DFT-PBEsol gives intermetallic TaNbWMo₃ (Pm) (at the lattice parameters of TaNbWRu₃) an electron-phonon coupling strength λ of 0.286 and an electronic mean free path ℓ at 300 K of 16.88 nm.

DFT-r2SCAN gives PbZn₃STe₃ (R3m) a m_h* (harmonic average over directions) of 0.339 m_e.

DFT-PBEsol predicts that CdHOF (Pmn2₁) has a max. Γ phonon freq. (computed cell) of 3270 1/cm.

DFT-HSE06 predicts that intermetallic Co₅Pt (Cmmm) has a magnetization M of 1.71 μB/atom.

DFT-PBEsol predicts that ordered Mg₀.₂Zn₀.₈Te (I4̄) has a calculated energy band gap of 1.44 eV.

MACE-MPA-0 (machine-learned potential) gives Sn4SiGe3 (R3m) an E_form of 0.09 eV atom⁻¹.

DFT-PBEsol predicts that ordered Zr₀.₅Ti₀.₅Si (P2₁/m) has a V/N of 16.0 Å³ per atom.

DFT-r2SCAN predicts that Y₂InGaN₄ (yttrium indium gallium nitride) (Amm2) has a static dielectric constant of 12.9.